{"compound": "Cd4Se3S", "space_group": "Pm-3m", "method": "RPBE", "computed band gap E_g [eV]": 0.00}
{"compound": "SnGeO4", "system": "two-dimensional (2D) nanosheet, -0.8% uniaxial strain along a shortest lattice vector", "method": "PET-MAD-S 1.6 (machine-learned potential)", "lowest zone-centre optic mode frequency (negative when imaginary) [1/cm]": 125.8}
{"compound": "Ni3Cu3Sn2", "space_group": "Pmm2", "system": "+0.5% uniaxial strain along [001]", "method": "MACE-MPA-0 (machine-learned potential)", "E_strained − E_unstrained [meV atom⁻¹]": 0.122, "uniaxial stress (+ tensile, − compressive) [GPa]": 0.580}
{"compound": "Ba2RuNbO6", "space_group": "P4/mmm", "system": "+2.4% biaxial strain in the (110) plane, other dimensions held", "method": "MACE-MPA-0 (machine-learned potential)", "E_strained − E_unstrained [meV atom⁻¹]": 16.23, "direction-averaged in-plane stress σ_ip (positive for tension) [GPa]": 7.294}
{"compound": "BiAsSe2Te", "system": "sheet", "method": "GGA-PBE", "mean nearest-neighbour (NN) spacing [angstrom]": 2.825, "vertical distance between the top and bottom atoms [angstrom]": 7.066, "lattice parameter a [angstrom]": 4.078, "average of the 6 shortest interatomic distances from the As site [angstrom]": 2.848}
{"compound": "PbGe", "space_group": "F-43m", "method": "LDA (VWN)", "density of electronic states g(E) within roughly 0.2 eV on either side of the Fermi level [states/eV per atom]": 0.176, "average v_F [10⁵ m/s]": 8.418}
{"compound": "NbTa2O6", "space_group": "P-3m1", "method": "CHGNet 0.3.0 (machine-learned potential)", "remark": "without LO-TO splitting", "highest optical phonon frequency at Γ [1/cm]": 556}
{"compound": "K3CO3F", "space_group": "R-3c", "system": "+2% biaxial strain in the (10-10) plane", "method": "HSE06@PBE", "computed lowest direct bandgap [eV]": 5.520}
{"compound": "Ba3ZrTi2O9", "space_group": "Pmm2", "system": "-1% uniaxial strain along [001]", "method": "rigid-ion Morse (force field)", "remark": "doubtful", "average volume per atom [Å3/atom]": 13.5}
{"compound": "Ti2CS2", "space_group": "I4/mmm", "system": "on the lattice of Hf2CS2", "method": "LDA", "remark": "doubtful", "density of electronic states g(E) within roughly 0.2 eV on either side of the Fermi level [states/eV per atom]": 0.425}
{"compound": "SnBi2Te4", "space_group": "I-4m2", "system": "-1% uniaxial strain along [001]", "method": "MACE-MPA-0 (machine-learned potential)", "E_strained − E_unstrained [meV atom⁻¹]": 0.834, "uniaxial stress (+ tensile, − compressive) [GPa]": -0.763}
{"compound": "Ge4N4OS", "space_group": "Cm", "system": "-3% biaxial strain in the (001) plane", "method": "LDA", "d_max from N to its first coordination shell [angstrom]": 1.853, "relative change in the (001) interplanar spacing [%]": 0.692}